Simulation summary

compound & theory & remark & result \\
\hline
non-crystalline silicon-antimony-tellurium (21 at.% Si, 13 at.% Sb and 66 at.% Te) & r²SCAN+rVV10 & a learned potential made the glass & ρ 4.92 g cm⁻³ \\
non-crystalline Hf$_{32.5}$La$_{5.7}$O$_{38.3}$N$_{23.5}$ & r²SCAN+rVV10 & a learned potential made the glass & ρ 9.285 g cm⁻³; tensile modulus 146.011 GPa; ⟨CN_cation⟩ 6.120; avg. bond length 2.200 Å; ΔE$_{f}$ -2.943 eV atom⁻¹ \\
non-crystalline indium-germanium-tellurium-selenium (13 at.% In, 10 at.% Ge, 16 at.% Te and 61 at.% Se) & r²SCAN+rVV10 & a learned potential made the glass & ρ 4.92 g cm⁻³ \\
non-crystalline Al$_{32.5}$Mg$_{5.7}$Zr$_{2.4}$O$_{59.3}$ & r²SCAN+rVV10 & a learned potential made the glass & ρ 3.29 g cm⁻³ \\
amorphous Si55Y25Al20 oxide & r²SCAN+rVV10 & a learned potential made the glass & ρ 3.263 g cm⁻³; tensile modulus 87.163 GPa; ⟨CN_cation⟩ 4.701; avg. bond length 1.900 Å; ΔE$_{f}$ -3.230 eV atom⁻¹ \\
amorphous Ti38Ba31Nb31 oxide & r²SCAN+rVV10 & a learned potential made the glass & ρ 4.59 g cm⁻³ \\
non-crystalline Sn$_{24.2}$Mg$_{5}$W$_{4.4}$O$_{66.4}$ & r²SCAN+rVV10 & a learned potential made the glass & ρ 6.226 g cm⁻³; tensile modulus 107.398 GPa; ⟨CN_cation⟩ 5.605; avg. bond length 2.031 Å; ΔE$_{f}$ -1.946 eV atom⁻¹ \\
amorphous cobalt-iron-hafnium (49 at.% Co, 40 at.% Fe and 11 at.% Hf) & DFT (r2SCAN) & a learned potential made the glass & ρ 9.45 g cm⁻³ \\